C₂F₅⁻ + H dissociation channel of electron attachment to an isolated C₂HF₅ molecule, parent molecule: pentafluoroethane
functional: ωB97M-V//ωB97X-D3(BJ)
remark: not checked against measurements
minimum energy thermochemically required for the reaction at 0 K: 2.43 eV

gas-phase reaction TiCp(NMe2)3 + H2 → TiH(NMe2)3 + CpH
functional: transition-state theory on r2SCAN-D4//PBE0-D3(BJ)
remark: not checked against measurements
log10 of the reaction frequency per molecule (s⁻¹) in 100 Pa of co-reactant at 200 °C: -15.4
log10 of the reaction frequency per molecule (s⁻¹) in 100 Pa of co-reactant at 300 °C: -12.0
log10 of the reaction frequency per molecule (s⁻¹) in 100 Pa of co-reactant at 400 °C: -9.6

baddeleyite-type HfO₂, V_O, charge -1, spin 1/2, on the O site with 4 Hf at a mean 2.20 Å, about C1 symmetry, nucleus: Hf with 6 O at 2.08 to 2.26 Å, with the most spin
functional: HSE06
spin density integrated over the atom's Voronoi cell: 0.248 electrons
Ns↑ − Ns↓ in the atom's PAW sphere: 0.001 electrons
local p-channel spin population (PAW-sphere projection): 0.003 electrons
integrated d spin density inside the atomic PAW sphere: 0.179 electrons

Ir3/Ru(0001), lowest-energy 3D or upright configuration
functional: r2SCAN+rVV10
shortest Ir-Ir distance in the cluster: 2.36 Å
nearest-neighbour distance to surface Ru: 2.41 Å
overall charge state of the cluster from Bader charge analysis: -0.55 e
ms of the cluster (Hirshfeld, net): 0.0 μB
cluster adhesion energy referenced to the unrelaxed gas-phase cluster in its supported shape (positive means bound): 9.99 eV

SiO2 on 4H-SiC(11-20), added F atom (bonded to 1 Si at 1.60 Å; 0.4 Å into the amorphous SiO2 from the interface) at a Si dangling bond (backed by three C) with added F (charge 0; 0.2 Å into the 4H-SiC from the interface) in a stack
functional: HSE06 ΔSCF
remark: atoms' shifts narrowly missed their lab check; one small model of the interface
F 1s BE (vs. 4H-SiC VBM, calibrated to one measured line): 684.25 eV

electron-induced heterolysis IrF₃(OH) → IrF₃⁺ + OH⁻ in the gas phase
functional: B2GP-PLYP-D3(BJ)//ωB97X-D3(BJ)
remark: not checked against measurements; includes a large, rough spin-orbit shift; a ground state's spin is unsure
minimum energy thermochemically required for the reaction at 0 K: 12.25 eV

C54 TiGe2 (Fddd), with a the shortest axis and c the longest
functional: PBEsol
remark: not checked against measurements
ħ²ω_p² (Drude, E ∥ a): 25.2 eV²
squared Drude plasma frequency (ħω_p)² along b: 24.1 eV²
c-axis Drude plasma energy squared: 22.6 eV²

Si(100)-(2×1), with one NH2 and one H on each dimer, and every NH2 on the same side of the row, reaction N-H* + Zr(NMe2)4 → N-Zr(NMe2)3* + HNMe2 (first ligand exchange), 1.18 nm² cell
functional: rev-vdW-DF2//r2SCAN+rVV10
remark: not checked against measurements
energy change on reactant adsorption (adsorbed minus separated): -0.93 eV
reaction energy after byproduct desorption, relative to the separated reactants: -0.53 eV
reaction energy from separated reactants to separated products at the most favorable site found: -0.73 eV
reaction energy from isolated reactants to adsorbed products (before desorption): -1.14 eV
desorption energy of the gas-phase product: 0.61 eV